DFT results

r2SCAN predicts that F-doped In<sub>2</sub>O<sub>3</sub> (Ia-3, 4.8×10²⁰ cm⁻³, 1.04% of O sites substituted) (periodic array of neutral dopants, at the undoped r2SCAN lattice, no spin-orbit coupling) (remark: not checked against measurements) has an E<sub>F</sub> − E<sub>CBM</sub> of 0.843 eV.

r2SCAN+rVV10 predicts that the band of the Si-O stretch of OH bonded to Si (the lower in wavenumber of 2 such; one mode per cell) at the reacting site before the step O-H* + O-Hf(C5H5)(NMe2)2* → (O)2Hf(C5H5)(NMe2)* + HNMe2 (earlier: HfCp(NMe2)3 binds at O-H and loses NMe2 as HNMe2) on amorphous SiO<sub>2</sub> slab bearing 4.1 OH per square nanometer of surface (1.5 nm² cell) (remark: such values missed their lab check in r2SCAN+rVV10; one small patch, and a learned potential made the glass) has a harmonic frequency of 925 cm-1 and a harmonic freq. (deuterated, H → D) of 923 cm-1.

HSE06 gives the nitrogen–nitrogen complex (N<sub>O</sub>–N<sub>O</sub>) in tetragonal germanium(IV) oxide (charge -1, spin 1/2, about C1 symmetry, nucleus: Ge with 5 O at 1.89 to 1.90 Å and 1 N at 1.92 Å, 1.92 Å from the atom with the most spin) (remark: the isotropic part lacks core polarization) a ⁷³Ge Fermi contact hyperfine interaction of 15.7 MHz and a b(⁷³Ge) (hyperfine tensor with A∥ = a + 2b) of 0.43 MHz.

RPBE on rescaled rev-vdW-DF2 geometries predicts that the ScSi(010) slab with one P atom substituted at the Si site 5.4 Å below its Sc-terminated surface (axes c < a < b) (remark: the same calculation in rev-vdW-DF2 missed its lab check on pure metals; run without spin, though it may be magnetic) has an E<sub>form</sub>(P_Si) with respect to PH<sub>3</sub>(g) − 3/2 H<sub>2</sub>(g) and solid Si of -0.39 eV.

r2SCAN on r2SCAN+rVV10 geometries predicts that a surface Zr atom (bonded to 6 O; 1.3 Å below the adsorbate-free surface's top heavy atom) beside the adsorbed product of the step O-H* + (O)2Zr(NMe2)2* → (O)3Zr(NMe2)* + HNMe2 (earlier: Zr(NMe2)4 binds at O-H and loses NMe2 as HNMe2, then the grafted group loses NMe2 as HNMe2 to another O-H) on hydroxylated monoclinic ZrO<sub>2</sub>(-111) surface (4.5 bridging OH/nm²) (coverage 0.75 per nm²) (remark: the product may have lower forms; less sure, as electrons probably drifted into a level that the hole pulls down) has a final-state Bader charge of Zr, including the core-hole charge of 2.67 e.

HSE06 on r2SCAN geometries predicts that an In atom (bonded to 5 O; 3.43 Å from the defect) at interstitial H (charge +1; as a hydroxyl; nearest metals Ga at 2.3 Å, Ga at 2.7 Å, In at 2.7 Å, Ga at 2.8 Å and Ga at 2.9 Å) in amorphous In-Ga oxide (In:Ga = 1:2) (remark: such values missed their lab check, which had only other elements; a learned potential made the glass; includes a lasting rearrangement of the glass) has a ¹¹⁵In NMR quadrupolar coupling parameter C_Q of 185 MHz.

r2SCAN-D4//ωB97X-D3(BJ) gives the gas-phase ligand exchange Rh(acac)(cod) + Al(CH3)2Cl → Rh(cod)Cl + Al(acac)(CH3)2 (acac: acetylacetonate, cod: 1,5-cyclooctadiene) (remark: not checked against measurements) a ΔH<sub>TS</sub> (298 K, singlet, step 2 of 2, vs. separated reactants) of -73.9 kJ mol⁻¹.

r2SCAN+rVV10//rev-vdW-DF2 gives the step SiH<sub>3</sub>Cl* → SiH<sub>3</sub>* + Cl* on Cl-precovered CsCl-type RuSi(110) (Ru/Si termination, 7.2 Cl nm⁻²) (0.97 nm² cell) (remark: the same calculation in rev-vdW-DF2 missed its lab check on clean surfaces' barriers; the saddle has no imaginary mode on a rigid slab; the surface itself rearranges; the layer rearranges into a higher form than its reference, and a lower one may exist) a reverse barrier referenced to the products adsorbed separately of 0.74 eV, a transition-state energy referenced to the vapour-phase reactant of 0.20 eV and a change in apparent activation energy relative to the clean surface, both measured from the gas phase of 1.22 eV.

DD-r2SCAN gives the chlorine–calcium complex (Cl<sub>O</sub>–Ca<sub>Al</sub>) in α-aluminum(III) oxide (in its lowest form at each charge) (remark: not checked against measurements) an algebraically smallest eigenvalue of P<sub>ij</sub>, the elastic dipole tensor, in the 0 charge state (positive if the crystal expands) of 25.9 eV, a P<sub>2</sub> (q = 0), elastic dipole tensor eigenvalue with P<sub>1</sub> ≤ P<sub>2</sub> ≤ P<sub>3</sub> (positive for expansion) of 42.1 eV and a maximum eigenvalue of the elastic dipole tensor P<sub>ij</sub> for q = 0 (positive = expansive) of 46.9 eV.

r2SCAN+rVV10 predicts that GeH4 adsorbed on GaN(0001), with OH on three in four of the top Ga atoms and H2O on the rest (coverage 0.95 per nm², intact) (remark: not checked against measurements; the slab has an unscreened polarization field; the surface is metastable, as it has a lower form) has an E<sub>ad</sub> (negative values indicate attraction to the surface) of -0.22 eV.

PBEsol on rescaled r2SCAN geometries predicts that a free-standing (100) nanofilm (thickness 1.07 nm) of Al<sub>2</sub>Sc (Fd-3m) (11 atomic layers, both faces Al-terminated) (remark: not checked against measurements) has an energy per atom relative to the bulk crystal at 0 K (excess atoms referenced to Al metal) of 0.311 eV per atom and an excess energy per unit nominal surface area at 0 K with metallic aluminum as the reference for surplus atoms of 1.49 J/m2.

r2SCAN predicts that InAs (indium monoarsenide) (F-43m) (in tension along [221], other stresses relaxed) has a σ<sub>true</sub> (tension, ε = 15%) of 9.21 GPa, a σ<sub>true</sub> (tension, ε = 17.5%) of 9.82 GPa, a σ<sub>true</sub> (tension, ε = 20%) of 10.1 GPa, a σ<sub>true</sub> (tension, ε = 22.5%) of 10.0 GPa and a σ<sub>true</sub> (tension, ε = 25%) of 8.63 GPa.